Calculated properties

DFT (PBEsol) run on rocksaline MgMoN2, +2% isotropic strain within the (0001) plane finished: E(ε) − E(0) = 15.32 meV/atom, half-trace of the in-plane stress tensor (compression negative) = 12.92 GPa